{"compound": "CaFeCoC₂", "space_group": "I-4m2, #119", "system": "substitutional Zr impurity at the Ca site, 1/5 substitution", "method": "HSE06", "DOS within ~0.4 eV of E_F [states/eV per atom]": 0.274}